{"formula": "aqueous Si-Si bond oxidation by H2O2 with added NH3 in the Si(SiH3)2F-SiH3 cluster used to model silicon", "case": "extra explicit H2O: 3, etchant: 1 M and preassociated, oxidation: multistep", "xc": "ωB97M-V/C-PCM//B3LYP-D4", "remark": "this method missed its lab check; in ωB97M-V/SMD it lies below a neighboring minimum, so is no barrier from that side", "Gibbs energy of the first transition state relative to the separated reactants (Si-O forms and H transfer, 25 °C) [kJ/mol]": 27.5}
{"formula": "aqueous cleavage of the Si-Si bond of Si(OSiH3)(SiH3)(OH)-SiH3 (a cluster model of silicon with oxygen) by F⁻", "case": "with 3 extra explicit water molecules and 1 M etchant, via an associative route", "xc": "r2SCAN-D4/SMD//B3LYP-D4", "remark": "this method missed its lab check; no saddle was found, so a constrained structure stands in for it; in ωB97M-V/SMD it lies below a neighboring minimum, so is no barrier from that side", "Gibbs energy of the first transition state relative to the separated reactants (Si-F forms, 25 °C) [kJ/mol]": 20.1}
{"formula": "reaction in which H2PO4⁻ cleaves the B–O bond of the borosilicate glass model fragment B(OH)F-OSi(OH)3 in an aqueous medium", "case": "with 3 extra explicit water molecules and 1 M etchant, via an associative route", "xc": "r2SCAN-D4/SMD//B3LYP-D4", "remark": "this method missed its lab check; no saddle was found, so a constrained structure stands in for it", "Gibbs energy of the first transition state relative to the separated reactants (B-O forms, 25 °C) [kJ/mol]": 4.1}
{"formula": "the aqueous cleavage of the Sn-O bond of Sn(CH3)(OH)2-OSn(OH)2CH3 (a cluster model of a tin-oxo resist) by H2PO4⁻", "case": "3 further explicit waters, etchant at 1 mol/L, a path on which the metal first binds the new group", "xc": "r2SCAN-D4/SMD//B3LYP-D4", "remark": "this method missed its lab check; includes the metal's uptake of water; the metal may hold too few waters; forms with a further bridge, which can be much lower, were left out", "Gibbs energy of the first transition state relative to the separated reactants (Sn-O forms, 25 °C) [kJ/mol]": -18.4, "Gibbs energy of the second intermediate relative to the separated reactants (with the bond whole and a new group other than water on the metal, 25 °C) [kJ/mol]": -52.5, "Gibbs energy of the product complex relative to the separated reactants (25 °C) [kJ/mol]": -34.4}
{"formula": "aqueous cleavage of the Si-Si bond of SiF-Si at a corner of a ten-atom cage cut from silicon and capped with H, as on a (111) face (a cluster model of silicon) by acid hydrolysis with H3O⁺", "case": "with 3 extra explicit water molecules and 1 M etchant, via an associative route", "xc": "LC-ωPBE-D3(BJ)/SMD//B3LYP-D4", "remark": "this method missed its lab check; probably too high, as the hydronium must stay beside the bond", "Gibbs energy of the first transition state relative to the separated reactants (Si-O forms and H transfer, 25 °C) [kJ/mol]": 125.1, "Gibbs energy of the first intermediate relative to the separated reactants (adduct, 25 °C) [kJ/mol]": 119.6, "Gibbs energy of the second intermediate relative to the separated reactants (with the bond broken and a new group on the center, 25 °C) [kJ/mol]": 183.5, "Gibbs energy of the product complex relative to the separated reactants (25 °C) [kJ/mol]": -19.8}
{"formula": "breaking of the Ta-O bond in a cluster model of Ta2O5, TaO(OH)2-OTaO(OH)2, on reaction with H3PO4 in the aqueous phase", "case": "plus 3 explicit H2O, etchant conc. 1 M, route beginning with attachment of the incoming group to the metal", "xc": "ωB97M-V/C-PCM//B3LYP-D4", "remark": "this method missed its lab check; includes the metal's uptake of water; the metal may hold too few waters; forms with a further bridge, which can be much lower, were left out", "Gibbs energy of the first transition state relative to the separated reactants (Ta-O forms, 25 °C) [kJ/mol]": -108.5, "Gibbs energy of the first intermediate relative to the separated reactants (with the bond whole and a new group other than water on the metal, 25 °C) [kJ/mol]": -174.8, "Gibbs energy of the second transition state relative to the separated reactants (H transfer, 25 °C) [kJ/mol]": -133.7, "Gibbs energy of the third transition state relative to the separated reactants (Ta-O breaks, 25 °C) [kJ/mol]": -96.1}
{"formula": "Si–H hydrolysis step for Si(SiH3)(OH)2-H in water, facilitated by H3PO4 (silicon cluster model)", "case": "with 3 extra explicit water molecules and 1 M etchant, via an associative route", "xc": "ωB97M-V/SMD//B3LYP-D4", "remark": "this method missed its lab check; in ωB97M-V/SMD it lies below a neighboring minimum, so is no barrier from that side", "Gibbs energy of the first transition state relative to the separated reactants (Si-O forms and H transfer, 25 °C) [kJ/mol]": 85.3}
{"formula": "Si-Si bond oxidation by H2O2 in water (silicon cluster model SiH2(SiH3)-SiH3)", "case": "reactants plus 4 explicit H2O, etchant conc. 1 M, multistep oxidative route", "xc": "r2SCAN-D4/SMD//B3LYP-D4", "remark": "this method missed its lab check; in ωB97M-V/SMD it lies below a neighboring minimum, so is no barrier from that side", "Gibbs energy of the first transition state relative to the separated reactants (Si-O forms and 2 H transfers, 25 °C) [kJ/mol]": 76.9}
{"formula": "scission of the boron–oxygen bond of BF2-OSi(OH)3, a cluster model of borosilicate glass, by OH⁻ accompanied by N(CH3)4⁺ in water", "case": "3 extra explicit H2O, [preassociated etchant] = 1 M, associative mechanism", "xc": "r2SCAN-D4/SMD//B3LYP-D4", "remark": "this method missed its lab check; no saddle was found, so a constrained structure stands in for it; in ωB97M-V/SMD it lies below a neighboring minimum, so is no barrier from that side", "Gibbs energy of the first transition state relative to the separated reactants (B-O forms and 2 H transfers, 25 °C) [kJ/mol]": -31.1}
{"formula": "F⁻ attack on the Si-Si bond of SiF3-SiF3 in aqueous solution (silicon cluster model)", "case": "with 3 extra explicit water molecules and 1 M etchant, via an associative route", "xc": "ωB97M-V/SMD//B3LYP-D4", "remark": "this method missed its lab check; no saddle was found, so a constrained structure stands in for it", "Gibbs energy of the first transition state relative to the separated reactants (Si-O forms and H transfer, 25 °C) [kJ/mol]": 12.3}
{"formula": "the aqueous cleavage of the Si-N bond of Si(NH2)F2-N(SiH3)2 (a cluster model of silicon nitride) by HO2⁻ (keeping its O-O bond)", "case": "3 further explicit waters, etchant at 1 mol/L, associative path", "xc": "PBE0-D3(BJ)/SMD//B3LYP-D4", "remark": "this method missed its lab check; no saddle was found, so a constrained structure stands in for it", "Gibbs energy of the first transition state relative to the separated reactants (Si-O forms, 25 °C) [kJ/mol]": 25.7}
{"formula": "aqueous cleavage of the In-O bond of In(OH)2(H2O)-OGa(OH)2(H2O) (a cluster model of an oxide of In, Ga, Zn or Sn, such as IGZO or ITO) by F⁻", "case": "plus 3 explicit H2O, etchant conc. 1 M, route beginning with attachment of the incoming group to the metal", "xc": "PBE0-D3(BJ)/SMD//B3LYP-D4", "remark": "this method missed its lab check; includes the metal's uptake of water; the metal may hold too few waters; forms with a further bridge, which can be much lower, were left out", "Gibbs energy of the first transition state relative to the separated reactants (In-F forms, 25 °C) [kJ/mol]": -1.8, "Gibbs energy of the product complex relative to the separated reactants (25 °C) [kJ/mol]": -18.2}
{"formula": "the aqueous cleavage of the Si-H bond of Si-H at a corner of a ten-atom cage cut from silicon and capped with H, as on a (111) face (a cluster model of silicon) by water (helped by H3PO4)", "case": "3 further explicit waters, etchant at 1 mol/L, associative path", "xc": "PBE0-D3(BJ)/SMD//B3LYP-D4", "remark": "this method missed its lab check; in ωB97M-V/SMD it lies below a neighboring minimum, so is no barrier from that side", "Gibbs energy of the first transition state relative to the separated reactants (Si-O forms and H transfer, 25 °C) [kJ/mol]": 134.9}
{"formula": "acidic Si–C hydrolysis (cluster: Si(OH)3-CH3, model for: low-k SiCOH, etchant: aq. H3O⁺)", "case": "4 additional explicit water molecules, 1 M etchant, dissociative pathway", "xc": "r2SCAN-D4/SMD//B3LYP-D4", "remark": "this method missed its lab check; a structure keeps a stray imaginary mode; probably too high, as the hydronium must stay beside the bond", "Gibbs energy of the first transition state relative to the separated reactants (Si-C breaks and H transfer, 25 °C) [kJ/mol]": 151.4}
{"formula": "Ge-Si bond breaking by F⁻(aq) in SiGe modeled as a GeH2(SiH3)-SiH3 cluster", "case": "adduct-free direct pathway, 1 M etchant, 6 added explicit waters", "xc": "r2SCAN-D4/SMD//B3LYP-D4", "remark": "this method missed its lab check; no saddle was found, so a constrained structure stands in for it", "Gibbs energy of the first transition state relative to the separated reactants (Ge-F forms and Ge-Si breaks, 25 °C) [kJ/mol]": 166.6, "Gibbs energy of the second transition state relative to the separated reactants (Ge-O forms, 25 °C) [kJ/mol]": 169.9}
{"formula": "wet-chemical step in which aqueous HF2⁻ breaks the Si-Br bond on post-halogen-etch silicon (modeled as the cluster Si(SiH3)3-Br)", "case": "+1 explicit H2O, [etchant] = 1 M, associative route", "xc": "r2SCAN-D4/SMD//B3LYP-D4", "remark": "this method missed its lab check; no saddle was found, so a constrained structure stands in for it; in ωB97M-V/SMD it lies below a neighboring minimum, so is no barrier from that side; with so few waters the separated reactants lie too high, so the etchant seems too reactive", "Gibbs energy of the first transition state relative to the separated reactants (Si-F forms, 25 °C) [kJ/mol]": 28.1}